monoclinic Hf5O2N5 (#12)
functional: DFT (r2SCAN)
bulk modulus: 255 GPa

monoclinic C8H20Br2N2 (#14)
functional: r²SCAN+rVV10
quadrupole coupling size (Br): 11.0 MHz
highest NQR line (Br): 5.72 MHz

rhombohedral Na3Y3PaSe8 (#166)
functional: r²SCAN+rVV10
field gradient Vzz (Na): -0.082 ×10²¹ V/m²
field gradient's asymmetry (Na): 0.22
quadrupole coupling size (Na): 0.207 MHz
highest NQR line (Na): 0.104 MHz
field gradient Vzz (Y): 1.05 ×10²¹ V/m²
field gradient's asymmetry (Y): 0.51

C16H18O2 (Fdd2)
functional: r²SCAN+rVV10
volume: 8.8 Å³/atom

Ti2WPd (P4/mmm)
functional: DFT (r2SCAN)
field gradient Vzz (Pd): -8.79 ×10²¹ V/m²
field gradient's asymmetry (Pd): 0.00
quadrupole coupling size (Pd): 140 MHz
highest NQR line (Pd): 42.1 MHz

monoclinic CaP4 (#14)
functional: DFT (r2SCAN)
volume: 23.2 Å³/atom

rhombohedral Li3Tl2 (#166)
functional: DFT (r2SCAN)
interband ε2 (0.5 eV): 17
interband ε2 (0.75 eV): 17
interband ε2 (1 eV): 29
interband ε2 (1.25 eV): 24
interband ε2 (1.5 eV): 18
interband ε2 (2 eV): 19

hexagonal Y3RhIn3Sn2 (#189)
functional: DFT (r2SCAN)
shear modulus: 49.4 GPa
Young's modulus: 122 GPa
Poisson ratio: 0.24
density: 7.31 g/cm³
hydrostatic bulk modulus: 78.0 GPa
universal anisotropy index: 0.19

C14H13IN2O5 (Cc)
functional: r²SCAN + SOC
valence spin splitting: 1 meV
conduction spin splitting: 0.00 meV

rhombohedral Ti4VS8 (#166)
functional: r²SCAN + SOC
orbital moments (spins along c, V): -0.024 μB
orbital moments (spins along a, V): -0.028 μB

tetragonal Y2Ni4RuGe3 (#115)
functional: DFT (r2SCAN)
states at the Fermi level: 0.56 per eV per atom

tetragonal BeAl2SiN4 (#121)
functional: r²SCAN shifted to the HSE06 gap
refractive index at long wavelengths: 2.02
electronic permittivity: 4.08
refractive index at 589 nm: 2.05
birefringence at long wavelengths: 0.002
birefringence at 589 nm: 0.003
Abbe number: 48

tetragonal BaIrIn3 (#107)
functional: DFT (r2SCAN)
permittivity at 633 nm (ε1): -6.8
permittivity at 633 nm (ε2): 11

CsVHP3O10 (C2/c)
functional: r²SCAN+U
magnetic moment: 0.00 μB/atom

tetragonal Ti2MoPt (#123)
functional: DFT (r2SCAN)
states at Fermi level with spin-orbit coupling: 0.51 per eV per atom

monoclinic Ag2HgIBr3 (#8)
functional: r²SCAN+rVV10
electron effective mass: 0.32 m_e

orthorhombic MgRh6Zn5 (#71)
functional: DFT (r2SCAN)
absorption of a small sphere in water (400 to 700 nm): 21 μm²/μm³
absorption of a small sphere in water (700 to 1350 nm): 6.5 μm²/μm³

cubic TaRuRhAl (#216)
functional: DFT (r2SCAN)
sizes of spin moments (with spin-orbit coupling, Ru): 0.28 μB
sizes of spin moments (with spin-orbit coupling, Rh): 0.33 μB
net spin moment (with spin-orbit coupling): 0.67 μB per formula unit

cubic SrFe4Sb12 (#204)
functional: DFT (r2SCAN)
magnetic moment: 0.00 μB/atom

monoclinic Cs4PdP2Se8 (#14)
functional: r²SCAN+rVV10
mean Bader charge (Cs): 0.81 e
mean Bader charge (Pd): 0.16 e
mean Bader charge (P): 0.56 e
mean Bader charge (Se): -0.56 e

hexagonal Y12Cr5C15 (#189)
functional: DFT (r2SCAN)
electrons per atom (filled shells, Y 4d): 1.9
band centre from the Fermi level (filled shells, Y 4d): -2.94 eV
electrons per atom (filled shells, Cr 3d): 5.1
band centre from the Fermi level (filled shells, Cr 3d): -2.16 eV
electrons per atom (filled shells, C 2p): 3.2
band centre from the Fermi level (filled shells, C 2p): -3.28 eV

monoclinic HfTi2Ni2Pd2As4 (#6)
functional: DFT (r2SCAN)
states at Fermi level with spin-orbit coupling: 0.15 per eV per atom

cubic RuGe (#221)
functional: DFT (r2SCAN)
formation energy: -0.21 eV/atom

cubic NpB12 (#225)
functional: DFT (r2SCAN)
unscreened plasma energy of free electrons: 3.88 eV
sunlight absorbed by an opaque piece: 55 %
daylight through a 10 nm film: 30 %
mean interband ε2 from 800 to 2500 nm: 11

tetragonal Na6AuBr8 (#139)
functional: r²SCAN+rVV10
mean Bader charge (Na): 0.87 e
mean Bader charge (Au): 0.48 e
mean Bader charge (Br): -0.71 e

C6H8ClNO2 (P-1)
functional: r²SCAN+rVV10
electrons per atom (filled shells, N 2p): 3.5
band centre from the valence band top (filled shells, N 2p): -7.09 eV
electrons per atom (filled shells, Cl 3p): 5.7
band centre from the valence band top (filled shells, Cl 3p): -1.01 eV

hexagonal Ce5Al (#191)
functional: DFT (r2SCAN)
absorption of a small sphere in water (400 to 700 nm): 12 μm²/μm³
absorption of a small sphere in water (700 to 1350 nm): 3.2 μm²/μm³

tetragonal Tc4Si7 (#116)
functional: DFT (r2SCAN)
volume: 13.5 Å³/atom

orthorhombic Hg3CdSe4 (#31)
functional: r²SCAN+rVV10
shear modulus: 12.5 GPa
Young's modulus: 34.7 GPa
Poisson ratio: 0.39
density: 7.40 g/cm³
hydrostatic bulk modulus: 52.5 GPa
universal anisotropy index: 0.34

orthorhombic Sc3Au2Zn2 (#65)
functional: DFT (r2SCAN)
mean Bader basin volume (Sc): 11.6 Å³
mean Bader basin volume (Au): 28.2 Å³
mean Bader basin volume (Zn): 18.3 Å³

tetragonal Zr6MoAg (#139)
functional: DFT (r2SCAN)
states at the Fermi level: 1.00 per eV per atom

Mg4In5Al (P4/mmm)
functional: DFT (r2SCAN)
theoretical band gap: 0.00 eV